crystal, symmetry, functional, real permittivity ε′ at 633 nm, ε″(633 nm)
Ta2TeSe2, C2/m, r2SCAN+rVV10, 7.1, 10